Calculated properties

According to r2SCAN+rVV10, actinium iodide (space group P6_3/m) has a theoretical minimum direct band gap with spin-orbit coupling of 2.89 eV.